DFT results

In5AlAs2Sb4 (space group P3m1), +1% biaxial strain in the (0001) plane; DFT (r2SCAN); strain perpendicular to the (0001) plane: -0.564 %
h-BN (space group P63/mmc), -1.2% biaxial strain in the (0001) plane; r²SCAN+rVV10; strain perpendicular to the (0001) plane: 0.041 %